According to r2SCAN meta-GGA, the (100) surface of YbPdAl intermetallic [Pnma, no. 62] (terminated by Yb over Al) has a surface energy of 1.29 J/m².

According to HSE06 hybrid DFT, the (02-21) surface of strontium calcium platinum oxide (Sr7CaPt2O12) [R32, no. 155] (terminated by O over Sr2O (out of Sr2O2) and O, from the bulk band edges) has an ionization potential of 4.68 eV.

At the r2SCAN meta-GGA level, a neutral Ga-site vacancy in orthorhombic GaLaO3 [Pnma, no. 62] (Ga-rich) shows a defect formation energy of 9.08 eV.

At the r2SCAN+rVV10 with HSE06 band edges level, SbSe3Y [P21/m, no. 11] shows a p type limit above valence band of 0.01 eV and a n type limit below conduction band of 0.37 eV.